When the gas-phase reaction [GaH2(OEt)]2 → 2 GaH2(OEt) is calculated with a collision-limit estimate on ωB97M-V//PBE0-D3(BJ) (remark: not checked against measurements), the upper limit of log10 k∞ (k∞ in s⁻¹) at 200 °C is -0.9, the upper limit of log10 k∞ (k∞ in s⁻¹) at 300 °C is 2.7 and the upper limit of log10 k∞ (k∞ in s⁻¹) at 400 °C is 5.3. We ran harmonic transition-state theory on rev-vdW-DF2 on the bond-breaking step that turns adsorbed SiClF₂ into adsorbed SiF₂ plus chlorine adatom on Ni/Si-terminated NiSi(111) (remark: this method missed its lab check on barriers) and found that its log₁₀ of the forward rate constant k_f (s⁻¹) at 200 °C is 10.2, its log₁₀ of the forward rate constant k_f (s⁻¹) at 300 °C is 10.7, its log₁₀ of the forward rate constant k_f (s⁻¹) at 400 °C is 11.0 and its log10 of the reverse reaction rate per site in s⁻¹ at unit coverages and 300 °C is 6.5. We ran RPBE on Sn_Ru in AlRu (space group Pm-3m, cubic) (remark: not checked against measurements; may not be converged with the cell's size) and found that its formation energy relative to the most stable Sn site in the extreme Ru-rich limit, where a native defect has zero formation energy is 1.86 eV, its formation energy relative to the most stable Sn site in the extreme Al-rich limit, where a native defect has zero formation energy is 0.00 eV and its formation energy above that of the most favorable Sn site, for chemical potentials at the middle of their allowed range is 0.82 eV. When the reaction Si-O + NH3 → Si-NH2 + H-O of one molecule with one Si-O bond in amorphous SiOCN (hydrogen content 11 at.%, cell composition Si₄₀O₄₀N₁₈C₁₀H₁₄) (single typical site: bond length 1.64 Å, Si under attack with 4 O neighbors, departing O with 2 Si neighbors and a bond angle of 114°) is calculated with r2SCAN+rVV10 (remark: this method missed its lab check on reaction energies; the glass is a bond-switching model), the reaction free energy (25 °C, 1 bar of each gas) is 2.11 eV, the reaction free energy (400 °C, 1 bar of each gas) is 2.73 eV and the reaction free energy (900 °C, 1 bar of each gas) is 3.52 eV.